Simulation summary

Hf₃PtSe₈ (space group P-3m1, trigonal), neutral Pt vacancy (VPt), 48-atom cell, from the pure elements / PET-OMat-S+D3(BJ) (machine-learned potential) / ΔE_f 3.3 eV
Ga2Al2AsSb3 (space group P1), neutral Ga-on-Al antisite (next to 1 As and 3 Sb), 32-atom cell, from the pure elements / GGA-PBEsol / ΔE_f 0.0 eV
Ba₅Mg₄In₄ (space group P-1, triclinic), neutral H interstitial (Hᵢ), 26-atom cell, from the pure elements / r²SCAN / ΔE_f -0.8 eV
FeIr₄ZnGa₂ (space group P4/mmm, tetragonal), neutral antisite Ir on the Ga sublattice (IrGa) (site 1 of 2), 32-atom cell, from the pure elements / optPBE-vdW (remark: doubtful: it includes the strain energy of another functional's geometry) / ΔE_f 1.9 eV
Ca₃Pt₆B₂Si (space group C2/m, monoclinic), neutral interstitial B (Bᵢ), 36-atom cell, from the pure elements / HSE (remark: doubtful: it includes the strain energy of another functional's geometry) / ΔE_f 2.3 eV
BaAuIn3 (space group I4mm), neutral In vacancy (4-fold site), 25-atom cell, from the pure elements / PET-OMAD-S (machine-learned potential) / ΔE_f 1.2 eV
ordered In₀.₃₇₅Ga₀.₆₂₅N (space group Pm, monoclinic), neutral interstitial N (Nᵢ), 32-atom cell, from the pure elements / GGA-PBEsol / ΔE_f 3.6 eV
TaMo₂N₃ (space group P-31m, trigonal), neutral Mo vacancy (VMo) (site 1 of 3), 36-atom cell, from the pure elements / AM05 (remark: doubtful: it includes the strain energy of another functional's geometry) / ΔE_f 1.2 eV
SrMg₂ScAu₄ (space group R-3m, rhombohedral), neutral antisite Sc on the Au sublattice (ScAu) (4-fold site), 32-atom cell, from the pure elements / SOGGA / ΔE_f 1.8 eV
La3AgAl3Ge2 (space group P31m), neutral Ge vacancy, 27-atom cell, from the pure elements / MACE-MPA-0 (machine-learned potential) / ΔE_f 1.8 eV
V16SiC4 (space group C2/m), neutral V vacancy (site 3 of 6), 42-atom cell, from the pure elements / HSE (remark: doubtful: it includes the strain energy of another functional's geometry) / ΔE_f 2.2 eV
ordered Sn₀.₀₆₂₅Si₀.₄₃₇₅Ge₀.₅ (space group P3m1, trigonal), neutral Ge vacancy (VGe) (site 2 of 4), 32-atom cell, from the pure elements / r²SCAN / ΔE_f 3.6 eV
Hf3Co (space group Cmcm), neutral Hf vacancy (15-fold site), 24-atom cell, Co-rich / r²SCAN / ΔE_f 2.9 eV
Ca4Ir (space group Pm-3m), neutral Ca vacancy (12-fold site), 40-atom cell, Ca-rich / mBEEF (remark: doubtful: it includes the strain energy of another functional's geometry) / ΔE_f 0.3 eV
Sn₄PtS₁₀ (space group P-3m1, trigonal), neutral Sn vacancy (VSn) (site 1 of 2), 45-atom cell, from the pure elements / r²SCAN+D3(BJ) / ΔE_f 6.2 eV
V₂Pt₃Se₅Te₅ (space group P1, triclinic), neutral Pt vacancy (Vac_{Pt}) (site 1 of 3), 30-atom cell, from the pure elements / HSE06+D3(BJ) (remark: doubtful: it includes the strain energy of another functional's geometry) / ΔE_f 2.7 eV
Sr3Rh2Cu (space group R-3c), neutral Cu vacancy, 24-atom cell, from the pure elements / HSE (remark: doubtful: it includes the strain energy of another functional's geometry) / ΔE_f 0.6 eV
Ca₂TiRh₄As₃ (space group P-4m2, tetragonal), neutral interstitial Ca (Caᵢ), 30-atom cell, from the pure elements / HSE (remark: doubtful: it includes the strain energy of another functional's geometry) / ΔE_f 3.0 eV
Hf4RhCu (space group P4/mmm), neutral Rh-on-Hf antisite (next to 9 Hf and 4 Rh), 24-atom cell, from the pure elements / r²SCAN+SOC (remark: doubtful: it includes the strain energy of another functional's geometry) / ΔE_f 0.2 eV
Ta₂V₃Co (space group R-3m, rhombohedral), neutral antisite Co on the vanadium sublattice (Co_{V}), 24-atom cell, from the pure elements / PET-OMat-S (machine-learned potential) / ΔE_f -0.1 eV
Si7C5 (space group Pm), neutral Si vacancy (site 7 of 7), 24-atom cell, C-rich / r²SCAN / ΔE_f 1.5 eV
Pb₂SnS₂Se (space group Pm, monoclinic), neutral Se vacancy (VSe) (next to 4 Pb and 2 Sn), 24-atom cell, from the pure elements / MACE-MPA-0 (machine-learned potential) / ΔE_f 2.0 eV
ordered InP₀.₆₂₅As₀.₂₅Sb₀.₁₂₅ (space group Amm2, orthorhombic), neutral antisite Sb on the In sublattice (SbIn) (site 2 of 4), 32-atom cell, from the pure elements / GGA-PBEsol (remark: doubtful) / ΔE_f 1.4 eV
Y2In3Al3N8 (space group P-4), neutral O interstitial, 32-atom cell, from the pure elements / vdW-DF-C09 (remark: doubtful: it includes the strain energy of another functional's geometry) / ΔE_f -0.8 eV